Within RPA@r²SCAN, NaCaIrH6 (space group F-43m) is found to have a formation energy of -0.56 eV/atom.
Y2InCu3O6 (space group C2/m) (pressure: 4 GPa) was studied in DFT-HSE06, where its computed band gap equals 3.34 eV.
W2SiGe3 (space group Amm2) was studied in DFT-PBEsol, where its lowest optical phonon at the zone centre (negative if imaginary) equals 118.4 cm⁻¹, its electron-phonon coupling constant λ equals 0.200 and its electrons' mean free path at 300 K equals 14.62 nm.
Within DFT-PBEsol, ZnInAlS4 (space group I-4) ((100) in-plane biaxial strain of -1.5%) is found to have a volume of 21.8 Å³/atom.
TiRh7 (space group Fm-3m) was studied in r²SCAN+SOC, where its density of states within about 0.2 eV of the Fermi level equals 0.846 states/eV per atom.
Ca2AuCu (space group P4/mmm) was studied in optPBE-vdW, where its lowest optical phonon at the zone centre (negative if imaginary) equals 45.54 cm⁻¹.
Within PET-OMAD-S+D3(BJ) (machine-learned potential), Zr3TiS8 (space group R-3m) (pressure: 2 GPa) (remark: without LO-TO splitting) is found to have a highest zone-center phonon frequency of 356 cm-1.
Ti3InN (space group Cmmm) was studied in MACE-MPA-0 (machine-learned potential), where its formation energy equals -0.87 eV/atom.